Calculated properties

| formula | space group | system | method | remark | result |
|---|---|---|---|---|---|
| vanadium digermanide | I4/mmm | neutral B interstitial, periodic cell with 27 atoms | DFT-LDA | - | mean density of states in a window of roughly ±0.4 eV centred on EF 0.424 states/eV per atom |
| Sn2Pb6Se7Te | Pm | neutral Se vacancy defect (site 1 of 7), 32 atoms per supercell, pure elements as reference | DFT (PBEsol) | - | formation energy 2.22 eV |
| LaNi2BiAs | P4/nmm | (100) surface, 4.4 Å film | HSE06 hybrid DFT | doubtful: it includes the strain energy of another functional's geometry | surface energy γ 0.78 J m⁻² |
| Nb2ZrN3 | P-6m2 | - | HSE12s | - | mean density of states in a window of roughly ±0.4 eV centred on EF 0.247 states/eV per atom |
| Sn2Ge2S3Se5 | Pm | sheet, 2 layers | PBEsol+D3(BJ) | - | calculated min. direct gap 0.381 eV |
| Au2CaSr2 | P4/mbm | neutral Sr on the Ca site, periodic cell with 40 atoms | r2SCAN meta-GGA | - | mean density of states in a window of roughly ±0.4 eV centred on EF 0.570 states/eV per atom |
| Pt4Th3 | R-3 | - | PET-OMat-S (machine-learned potential) | - | incompressibility 127 GPa |
| Zn2Cd3SeTe4(11-20) surface | R3m | thickness t = 6.6 Å | DFT (PBEsol) | - | electron affinity 3.77 eV |
| NiPt2Ta(100) surface | Pmmn | thickness t = 4.4 Å | HSE06 hybrid DFT | - | calculated VBM–CBM gap 0.00 eV |
| Pd4YMg3 | P4/mmm | Zr substitutional on Y, 1/4 substitution | MS-B86bl | doubtful: it includes the strain energy of another functional's geometry | substitution energy 0.20 eV |
| Pt4SrGe2 | P4_2/mnm | neutral Ge vacancy defect, 28 atoms per supercell, pure elements as reference | r2SCAN meta-GGA | - | formation energy 1.54 eV |
| VNi2Te3 | P21/m | sheet, 2 layers | HSE03 | - | WF 4.81 eV |
| LaAcRb2S4 | P2/m | P substitutional on S (next to 2 Ac, 1 La and 3 Rb), 1/16 substitution | HSE06 hybrid DFT | doubtful: it includes the strain energy of another functional's geometry | substitution energy 3.44 eV |
| Fe5Si | P-3m1 | - | DFT (PBEsol) | - | incompressibility 232 GPa |
| silicon arsenide | - | neutral Si vacancy defect (site 3 of 3) in a sheet, arsenic-rich, 36 atoms/cell | mBEEF | doubtful: it includes the strain energy of another functional's geometry | formation energy 2.17 eV |
| SnMo3S5Se3 | P3m1 | neutral S vacancy defect (site 4 of 5), periodic cell with 36 atoms | HSE12s | doubtful: the cells may differ in a second way, such as a distortion that only some of them made, so their differences needn't come from the stated change | calculated largest gap near EF 0.266 eV; calculated energy of the lowest unoccupied state relative to the highest occupied state 0.266 eV |
| cadmium indate | I4_1/amd | - | HSE06 hybrid DFT | - | calculated largest gap near EF 2.542 eV; calculated energy of the lowest unoccupied state relative to the highest occupied state 2.542 eV |
| Ti3Ru2Au | P4/mmm | - | optB88-vdW | - | mean density of states in a window of roughly ±0.4 eV centred on EF 0.798 states/eV per atom |
| Sn2InSbSe5 | Cmc21 | sheet, 2 layers | HSE06 hybrid DFT | - | calculated min. direct gap 1.423 eV |
| GaRh2CaGe | I4mm | - | SG4 | - | mean density of states in a window of roughly ±0.2 eV centred on EF 0.420 states/eV per atom |
| BiAuAs | P2_13 | neutral Au on the Bi site, periodic cell with 24 atoms | DFT (PBEsol) | - | mean density of states in a window of roughly ±0.4 eV centred on EF 0.453 states/eV per atom |
| rock-salt vanadium nitride | - | - | DFT (PBEsol) | doubtful: two programs disagree under PBEsol | reflectance at 589 nm 82.14 %; extinction coefficient k at 589 nm 3.894; extinction coefficient k at 193 nm 2.457 |
| WMoCuAl9 | P312 | Sn substituting for Al (site 4 of 4), 1 in 27 | HSE06 hybrid DFT | - | substitution energy 0.82 eV |
| Ga2ZnCuLa(100) surface | I-4m2 | thickness t = 8.5 Å | DFT (PBEsol) | - | calculated VBM–CBM gap 0.00 eV |
| SnAg6Sb | P4/mmm | - | LDA (VWN) | - | mean density of states in a window of roughly ±0.4 eV centred on EF 0.294 states/eV per atom |
| Al4In2PSb5 | P1 | neutral Sb vacancy defect (site 1 of 5), periodic cell with 24 atoms | HSE06 hybrid DFT | - | calculated largest gap near EF 0.402 eV; calculated energy of the lowest unoccupied state relative to the highest occupied state 0.000 eV |
| AgRh2Sr6(11-20) surface | P-31m | thickness t = 11.0 Å | SevenNet-0 (machine-learned potential) | - | surface energy γ 0.35 J m⁻² |
| BiSO3F(010) surface | P2_1/m | thickness t = 10.6 Å | HSE06 hybrid DFT | - | E_vac − E_VBM 7.12 eV |
| ordered Hf0.25Zr0.75S2 | R-3m | - | HSE12 | - | calculated min. direct gap 2.007 eV |
| BiAgCa(10-10) surface | P6_3mc | thickness t = 4.2 Å | HSEsol | - | E_vac − E_VBM 4.29 eV |
| Ti4PbSiN2 | P2/m | - | DFT (PBEsol) | - | volume per atom 13.6 Å³/atom |
| V3Ag2S6Se | P31m | neutral Se on the Ag site, periodic cell with 36 atoms | DFT-LDA | doubtful: the cells may differ in a second way, such as a distortion that only some of them made, so their differences needn't come from the stated change | mean density of states in a window of roughly ±0.4 eV centred on EF 0.480 states/eV per atom |